When a zirconium substitutional on scandium (Zr(Sc)) in La3ScZn4 (#123) (1 of 4 replaced) is calculated with r2SCAN meta-GGA, the ΔE_sub is 0.3 eV.
We ran r2SCAN meta-GGA on an arsenic substitutional on germanium (As(Ge)) (site 2 of 7) in Sn2Si5Ge7 (#1) (1 of 14 replaced) (remark: doubtful) and found that its ΔE_sub is 0.4 eV.
When an aluminum substitutional on germanium (Al(Ge)) in Ba4Zn3Ge (#25) (1 of 4 replaced) is calculated with DFT (PBEsol), the ΔE_sub is 0.8 eV.
When an aluminum substitutional on zinc (Al(Zn)) (site 1 of 3) in Ba2MgAg3Zn4 (#21) (1 of 12 replaced) is calculated with DFT (PBEsol), the ΔE_sub is -0.1 eV.
We ran HSE06 hybrid DFT on a hydrogen substitutional on oxygen (H(O)) (next to 1 Cu) in Sr2CuO3 (#71) (1 of 15 replaced) (remark: doubtful: the run may have ended in a false, metastable or unconverged electronic or spin state) and found that its ΔE_sub is 3.1 eV.
When a hafnium substitutional on niobium (Hf(Nb)) in NbMo5 (#12) (1 of 6 replaced) is calculated with DFT (PBEsol) (remark: doubtful), the ΔE_sub is 0.1 eV.
When N substituting for C in Mo4InGeC2 (P-6m2) (1 in 8) is calculated with HSE06 hybrid DFT, the ΔE_sub is 0.3 eV.
We ran HSE06 hybrid DFT on Nb substituting for Ta in TaW (P4/nmm) (1 in 16) and found that its ΔE_sub is 0.1 eV.
We ran PET-MAD-S 1.6 (machine-learned potential) on a sulfur substitutional on nitrogen (S(N)) in TiWN (#109) (1 of 10 replaced) and found that its ΔE_sub is 3.2 eV.
When a thallium substitutional on indium (Tl(In)) in InAl3P4 (#160) (1 of 4 replaced) is calculated with r2SCAN meta-GGA, the ΔE_sub is 1.2 eV.
We ran r2SCAN meta-GGA on a substitutional antimony atom (Sb(C)) in C (#227) (1 of 32 replaced) and found that its ΔE_sub is 14.9 eV.
When a silicon substitutional on gallium (Si(Ga)) (site 2 of 3) in Ba2PtPd3Ga4 (#21) (1 of 12 replaced) is calculated with PET-OMat-S (machine-learned potential), the ΔE_sub is 0.2 eV.
When a niobium substitutional on molybdenum (Nb(Mo)) (site 2 of 4) in Mo9Pt2Ag (#10) (1 of 18 replaced) is calculated with r2SCAN meta-GGA, the ΔE_sub is -0.3 eV.
We ran rMS-RPBEl on a phosphorus substitutional on nitrogen (P(N)) (next to 3 Nb and 3 V) in Nb3V2N5 (#187) (1 of 20 replaced) (remark: doubtful: it includes the strain energy of another functional's geometry) and found that its ΔE_sub is 2.5 eV.
We ran DFT (PBEsol) on a silver substitutional on tungsten (Ag(W)) in h-WO3 (#191) (1 of 6 replaced) and found that its ΔE_sub is 12.7 eV.
When N substituting for Se (site 4 of 4) in Pb5Sn2Se7 (C2/m) (1 in 14) is calculated with PET-MAD-S 1.6 (machine-learned potential), the ΔE_sub is 3.2 eV.
We ran r2SCAN meta-GGA on Sn substituting for W in WP2 (C2/m) (1 in 12) and found that its ΔE_sub is 4.1 eV.
When a gold substitutional on nickel (Au(Ni)) in CaYNi4Si4 (#65) (1 of 12 replaced) is calculated with r2SCAN+rVV10, the ΔE_sub is 0.7 eV.
We ran DFT (PBEsol) on Si substituting for P in a sheet of GeP (1 in 18) and found that its ΔE_sub is 1.4 eV.
We ran r2SCAN meta-GGA on a silicon substitutional on arsenic (Si(As)) (next to 1 Al and 3 Ga) in Ga3Al2As3Sb2 (#8) (1 of 9 replaced) (remark: doubtful) and found that its ΔE_sub is 1.5 eV.
When Se substituting for Br in InSb2O4Br (P4/mmm) (1 in 4) is calculated with r2SCAN+D3(BJ)-ATM, the ΔE_sub is 2.2 eV.
When a tin substitutional on titanium (Sn(Ti)) in Ti2AlC MAX phase (#194) (1 of 16 replaced) is calculated with BEEF-vdW, the ΔE_sub is 3.6 eV.
We ran r2SCAN+rVV10 on Pb substituting for Ga in TaV2Ga (P4/mmm) (1 in 8) and found that its ΔE_sub is 1.7 eV.
When a carbon substitutional on oxygen (C(O)) in geikielite (MgTiO3) (#148) (1 of 24 replaced) is calculated with r2SCAN meta-GGA, the ΔE_sub is 9.1 eV.
When V substituting for Ru in Sr2TiRuO6 (Fm-3m) (1 in 4) is calculated with r2SCAN meta-GGA, the ΔE_sub is -4.9 eV.
We ran r2SCAN meta-GGA on a zinc substitutional on magnesium (Zn(Mg)) in MgHg2Te3 (#44) (1 of 5 replaced) and found that its ΔE_sub is 1.0 eV.
When As substituting for Te (2-fold site) in a sheet of GeTe (1 in 16) is calculated with HSE06 hybrid DFT (remark: doubtful), the ΔE_sub is 1.0 eV.
When a chlorine substitutional on sulfur (Cl(S)) (site 3 of 4) in LiMoS2 (#2) (1 of 24 replaced) is calculated with HSE06 hybrid DFT, the ΔE_sub is 1.3 eV.
When a rhenium substitutional on gallium (Re(Ga)) (site 2 of 2) in monoclinic Ga2S3 (1 of 12 replaced) is calculated with vdW-DF3-opt2, the ΔE_sub is 3.3 eV.
When an yttrium substitutional on platinum (Y(Pt)) in hexagonal PtSn (1 of 16 replaced) is calculated with r2SCAN+SOC (remark: doubtful: it includes the strain energy of another functional's geometry), the ΔE_sub is 1.3 eV.
When Ca substituting for Ga in SC16 GaAs (Pa-3) (1 in 16) is calculated with DFT-LDA (remark: doubtful: it includes the strain energy of another functional's geometry), the ΔE_sub is -0.7 eV.
We ran HSE06 hybrid DFT on a mercury substitutional on gallium (Hg(Ga)) (site 2 of 3) in Ca2Zn3Ga4Si (#21) (1 of 12 replaced) (remark: doubtful) and found that its ΔE_sub is 0.3 eV.